First-principles data

baddeleyite-type HfO2, complex of fluorine replacing oxygen and a hydrogen interstitial defect, on the O site with 4 Hf neighbours at a mean 2.20 Å, net spin 1 μB at charge -1 and 0 μB at charge -2, in a metastable form at charge -1 by r²SCAN (remark: it has rearranged away from the named sites; one charge is never the lowest (negative U); this method missed its lab check) -> transition level ε(−1/−2) measured from the VBM 4.44 eV, transition level ε(−1/−2) measured down from the CBM 0.15 eV
gaseous AlH2Me, name: dihydrido(methyl)aluminium by binary-encounter-Bethe (BEB) theory on Hartree-Fock orbitals with an ωB97M-V threshold (remark: not checked against measurements) -> total electron-impact ionization cross section at 100 eV 6.63 Å², total electron-impact ionization cross section at 200 eV 4.95 Å², total electron-impact ionization cross section at 500 eV 2.77 Å², total electron-impact ionization cross section at 1000 eV 1.65 Å²
anatase TiO2 [I41/amd], Mn on Ti's site by HSE (remark: this method missed its lab check) -> highest stable charge state 3 e, minimum stable charge state -1 e
hydroxylated wurtzite ZnO(0001) surface with a bridging OH density of 5.6 nm⁻², reaction O-ZnEt* + O3 → O-Zn(CH2CH2-OOOH)* (oxidant's insertion; following O-H* + ZnEt2 → O-ZnEt* + C2H6; the grafted Zn is bonded to one O and one OH of the surface), 1.08 nm² cell by HSE06-D3(BJ)//r2SCAN+rVV10 (remark: not checked against measurements; a higher saddle may lie on the way; a spin crossing wasn't calculated; an electron probably moves on adsorption; its electronic state is in doubt; one determinant describes ozone poorly; the polar slab has an unscreened field; the surface has already gained unpaired spins) -> transition-state energy relative to the adsorbed state 0.79 eV